With r2SCAN+U, we obtain for rhombohedral CoCO₃ (R3̄c) a calculated E_gap of 3.24 eV. Calculations on CoWO3(SeO4) (P-1) with r2SCAN+U+rVV10 yield a calculated E_gap of 3.12 eV.